Simulation summary

With DFT (r2SCAN), we obtain for double perovskite Sr2YOsO6 a V/N of 14 A^3/atom.